Crystal; Symmetry; Functional; Remark; E_mix (ref. Ba3SrO4 and Pb3SrO4, both Pm-3m) [meV per atom]
BaPb2SrO4; P4/mmm, No. 123; HSE03; doubtful: the cell and its end members may not have kept one structure; -13.32